First-principles data

We ran rev-vdW-DF2//r²SCAN+rVV10 on the reaction [C2H5S]* + HfCp(NMe2)3 → NMe2* + [C2H5S]Hf(C5H5)(NMe2)2 (HfCp(NMe2)3 = (cyclopentadienyl)tris(dimethylamido)hafnium) at a full inhibitor layer of ethanethiol (bound by EtSH → C2H5S* + ½ H2; 6.1 per nm²) on clean W(110) surface (1.48 nm² cell) (remark: not checked against measurements; from a constrained structure, not a true saddle) and found that its saddle-point energy relative to the isolated reactants is 6.14 eV and its activation energy from the adsorbed state is 6.46 eV. When the reaction O-H* + Ta(NMe2)5 → O-Ta(NMe2)4* + HNMe2 (Ta(NMe2)5 = pentakis(dimethylamido)tantalum) at a full inhibitor layer of (dimethylamino)trimethylsilane (bound by SiMe3(NMe2) + H* → SiC3H9* + C2H7N; 2.8 per nm²), less one molecule per cell, on OH-terminated amorphous SiO2 (4.1 OH nm⁻²) (1.45 nm² cell) is calculated with ωB97M-V//r²SCAN+rVV10 (remark: not checked against measurements; one patch of a glass that a learned potential made; the slab has a lower form), the saddle-point energy relative to the isolated reactants is -0.27 eV, the activation energy from the adsorbed state is 0.55 eV, the change in transition-state energy due to the inhibitor (inhibited − uninhibited, most favorable site on each) is 0.88 eV, the reaction energy before product desorption, relative to the separated reactants is -1.16 eV and the ΔE_rxn (separated reactants → separated products) is -0.66 eV. We ran r²SCAN+rVV10 on the reaction Mo(CO)6 → Mo(CO)5* + CO at a full inhibitor layer of butanoic acid (bound by nPrCOOH + NH2* → C4H7O2* + NH3; 4.3 per nm²) on non-crystalline Si3N4 with 4.3 surface NH2 and 4.3 surface NH per square nanometer (1.16 nm² cell) (remark: not checked against measurements; its edge-sharing tetrahedra may be unusually reactive; one patch of a glass that a learned potential made; the slab has a lower form) and found that its saddle-point energy relative to the isolated reactants is 1.90 eV, its activation energy from the adsorbed state is 2.41 eV, its change in transition-state energy due to the inhibitor (inhibited − uninhibited, most favorable site on each) is 1.36 eV, its reaction energy before product desorption, relative to the separated reactants is 1.87 eV and its ΔE_rxn (separated reactants → separated products) is 1.62 eV. When the reaction Ru(tmm)(CO)3 → C7H5O3Ru* + H* (by C-H scission; Ru(tmm)(CO)3 = tricarbonyl(trimethylenemethane)ruthenium) at a full inhibitor layer of trimethoxy(propyl)silane (bound by Si(nPr)(OMe)3 → SiC6H15O3* + ½ H2; 1.8 per nm²) on clean Pt(111) surface (1.67 nm² cell) is calculated with r²SCAN+rVV10 (remark: not checked against measurements; an unconfirmed saddle), the saddle-point energy relative to the isolated reactants is 1.02 eV, the activation energy from the adsorbed state is 1.61 eV and the change in transition-state energy due to the inhibitor (inhibited − uninhibited, most favorable site on each) is 4.05 eV. When the reaction [C2H5O]* + HfCl4 → Cl* + [C2H5O]HfCl3 at a full inhibitor layer of ethanol (bound by EtOH → C2H5O* + ½ H2; 4.7 per nm²) on clean Cu(111) surface (1.48 nm² cell) is calculated with rev-vdW-DF2//r²SCAN+rVV10 (remark: not checked against measurements; a lower path may exist; the top may be a constrained point on the way into the layer), the saddle-point energy relative to the isolated reactants is 0.09 eV. When the reaction [C5H6O2]H* + Hf(OtBu)4 → [C5H6O2]Hf(OtBu)3* + tBuOH (Hf(OtBu)4 = tetrakis(tert-butoxo)hafnium) at a full inhibitor layer of acetylacetone (enol) (bound by Hacac → C5H7O2* + ½ H2; 2.5 per nm²), less one molecule per cell, on clean Ru(0001) surface (1.57 nm² cell) is calculated with optB88-vdW//r²SCAN+rVV10 (remark: not checked against measurements; an unconfirmed saddle), the saddle-point energy relative to the isolated reactants is -0.71 eV and the activation energy from the adsorbed state is 0.81 eV. We ran r²SCAN+rVV10 on the reaction MoOCl4 → MoOCl3* + Cl* at a full inhibitor layer of pyridine (bound by pyridine → C5H4N* + ½ H2; 4.6 per nm²), less one molecule per cell, on clean Mo(110) surface (1.54 nm² cell) (remark: not checked against measurements; from a constrained structure, not a true saddle; the inhibitors move aside, over an unknown barrier) and found that its saddle-point energy relative to the isolated reactants is -3.97 eV. We ran optB88-vdW//r²SCAN+rVV10 on the reaction O-H* + Hf(NMe2)4 → O-Hf(NMe2)3* + HNMe2 (Hf(NMe2)4 = tetrakis(dimethylamido)hafnium) at a full inhibitor layer of bis(dimethylamino)dimethylsilane (bound by SiMe2(NMe2)2 + H* → SiC4H12N* + C2H7N; 2.0 per nm²), less one molecule per cell, on amorphous TiO2 with 4.1 OH per nm² (1.46 nm² cell) (remark: not checked against measurements; an unconfirmed saddle; one patch of a glass that a learned potential made) and found that its saddle-point energy relative to the isolated reactants is -1.40 eV, its activation energy from the adsorbed state is 0.70 eV and its change in transition-state energy due to the inhibitor (inhibited − uninhibited, most favorable site on each) is 0.77 eV. When the reaction Si-Si + HCl → Si-Cl + H-Si of one molecule with one Si-Si bond in hydrogenated amorphous silicon carbide (SiC:H) with 42% H (modelled as Si40C44H60) (at one 2.39 Å bond picked as typical, with the attacked Si bonded to 1 H, 2 C and 1 Si, and the leaving Si to 2 C and 2 Si at angles of 95°, 115° and 130° to the bond) is calculated with rev-vdW-DF2 on r²SCAN+rVV10 geometries (remark: barely checked against measurements; the glass is a bond-switching model; probably about 0.2 eV too low, to judge by coupled cluster on molecules; the highest of 2 saddles), the transition state energy ETS (referenced to the free gas and pristine glass) is 2.25 eV and the ΔE‡ relative to the molecule's lowest minimum beside the bond is 1.83 eV. We ran ωB97M-V//r²SCAN+rVV10 on the reaction Mo(cht)(CO)3 → Mo(cht)(CO)2* + CO (Mo(cht)(CO)3 = tricarbonyl(cycloheptatriene)molybdenum) at a full inhibitor layer of bis(dimethylamino)dimethylsilane (bound by SiMe2(NMe2)2 + H* → SiC4H12N* + C2H7N; 1.8 per nm²), less one molecule per cell, on amorphous Al2O3 with 7.2 OH per nm² (1.11 nm² cell) (remark: not checked against measurements; one patch of a glass that a learned potential made; the slab has a lower form) and found that its saddle-point energy relative to the isolated reactants is 0.37 eV, its activation energy from the adsorbed state is 1.47 eV, its change in transition-state energy due to the inhibitor (inhibited − uninhibited, most favorable site on each) is 0.19 eV, its reaction energy before product desorption, relative to the separated reactants is -0.31 eV and its ΔE_rxn (separated reactants → separated products) is -0.52 eV. We ran rev-vdW-DF2//r²SCAN+rVV10 on the reaction Ru(tmm)(CO)3 → Ru(tmm)(CO)2* + CO* (Ru(tmm)(CO)3 = tricarbonyl(trimethylenemethane)ruthenium) at a full inhibitor layer of acetic acid (bound by AcOH → C2H3O2* + ½ H2; 5.6 per nm²) on bare TiN(100) slab (1.78 nm² cell) (remark: not checked against measurements; from a constrained structure, not a true saddle; its electronic state is in doubt) and found that its saddle-point energy relative to the isolated reactants is 3.20 eV, its activation energy from the adsorbed state is 3.59 eV and its change in transition-state energy due to the inhibitor (inhibited − uninhibited, most favorable site on each) is 3.50 eV. When the reaction O-[C6H11]* + HfCl4 → O-HfCl3* + [C6H11]Cl at a full inhibitor layer of 3-hexyne (bound by hexyne + H* → C6H11*; 2.7 per nm²) on a-MoO3 surface (4.1 OH nm⁻²) representing the native oxide of molybdenum (1.46 nm² cell) is calculated with HSE06-D3(BJ)//r²SCAN+rVV10 (remark: not checked against measurements; from a constrained structure, not a true saddle; its electronic state is in doubt; one patch of a glass that a learned potential made; other bonds change too), the saddle-point energy relative to the isolated reactants is -0.97 eV and the activation energy from the adsorbed state is -0.02 eV. We ran RPBE//r²SCAN+rVV10 on the reaction HfCl4 → HfCl2* + Cl* + Cl* (in which further bonds part too) on clean Ta(110) surface (1.23 nm² cell) (remark: r2SCAN+rVV10 missed its lab check on barriers; a higher saddle may lie on the way) and found that its saddle-point energy relative to the isolated reactants is -1.07 eV and its max ΔE‡ from a minimum on the path is 0.01 eV. When the reaction P-O + H2 → P-H + H-O of one molecule with one P-O bond in BPSG with an atomic ratio B:P:Si = 3:2:14 (modeled as Si28B6P4O75) (at one 1.57 Å bond picked for a low product, with the attacked P bonded to 4 O, and the leaving O to 1 P and 1 Si at an angle of 163° to the bond) is calculated with r²SCAN+rVV10 (remark: barely checked against measurements; the glass is a bond-switching model; probably about 0.2 eV too low, to judge by coupled cluster on molecules; the highest of 2 saddles; the H passes by way of another atom; a higher saddle may lie on the way), the transition state energy ETS (referenced to the free gas and pristine glass) is 2.16 eV and the ΔE‡ relative to the molecule's lowest minimum beside the bond is 2.26 eV. When the reaction SiMe2(NMe2)2 → SiMe2(NMe2)* + NMe2* (SiMe2(NMe2)2 = bis(dimethylamino)dimethylsilane) on native-oxide model for ruthenium consisting of a disordered RuO2 layer on Ru(0001) with 3.8 OH per square nanometre (1.57 nm² cell) is calculated with rev-vdW-DF2//r²SCAN+rVV10 (remark: r2SCAN+rVV10 missed its lab check on barriers; its electronic state is in doubt; one patch of a glass that a learned potential made), the saddle-point energy relative to the isolated reactants is -0.11 eV. When the reaction Si-H + HF → Si-F + H2 of one molecule with one Si-H bond in Si52N56H16 model of Si-rich a-SiN:H with 13% hydrogen content (at one 1.47 Å bond picked for a low transition state, with the attacked Si bonded to 1 H and 3 N, and the leaving H to 1 Si) is calculated with r²SCAN on r²SCAN+rVV10 geometries (remark: barely checked against measurements; the glass is a bond-switching model; probably about 0.2 eV too low, to judge by coupled cluster on molecules; the highest of 2 saddles; the H passes by way of another atom), the transition state energy ETS (referenced to the free gas and pristine glass) is 1.13 eV and the ΔE‡ relative to the molecule's lowest minimum beside the bond is 0.09 eV. When the reaction [C4H10O3P]* + Ru(tmm)(CO)3 → [C4H10O3P]Ru(tmm)(CO)2* + CO (Ru(tmm)(CO)3 = tricarbonyl(trimethylenemethane)ruthenium) at a full inhibitor layer of butylphosphonic acid (bound by BuPO3H2 + H* → PC4H10O3* + H2; 5.1 per nm²) on silicon (100) surface, 2×1 dimer reconstruction, with one hydrogen atom on each dimer atom (1.18 nm² cell) is calculated with r²SCAN+rVV10 (remark: not checked against measurements; from a constrained structure, not a true saddle), the saddle-point energy relative to the isolated reactants is 5.54 eV and the activation energy from the adsorbed state is 6.00 eV. When the reaction [C6H5N]H* + Ru(EtCp)2 → [C6H5N]Ru(EtCp)* + EtCpH (Ru(EtCp)2 = bis(ethylcyclopentadienyl)ruthenium) at a full inhibitor layer of aniline (bound by aniline + OH* → C6H6N* + H2O; 2.3 per nm²), less one molecule per cell, on hydroxylated monoclinic ZrO2 (-111) surface with a bridging OH density of 4.5 nm⁻² (1.33 nm² cell) is calculated with r²SCAN+rVV10 (remark: not checked against measurements), the saddle-point energy relative to the isolated reactants is 1.81 eV, the activation energy from the adsorbed state is 3.00 eV, the reaction energy before product desorption, relative to the separated reactants is 1.22 eV and the ΔE_rxn (separated reactants → separated products) is 0.94 eV. We ran r²SCAN+rVV10 on the reaction Si-Si + NH3 → Si-NH2 + H-Si of one molecule with one Si-Si bond in SiOₓ (amorphous, x = 1.5, cell formula Si44O66) (at one 2.36 Å bond picked for a low product, with the attacked Si bonded to 2 O and 2 Si, and the leaving Si to 2 O and 2 Si at angles of 97°, 115° and 117° to the bond) (remark: barely checked against measurements; the glass is a bond-switching model; other bonds change too; probably about 0.2 eV too low, to judge by coupled cluster on molecules) and found that its transition state energy ETS (referenced to the free gas and pristine glass) is 2.84 eV and its ΔE‡ relative to the molecule's lowest minimum beside the bond is 3.53 eV.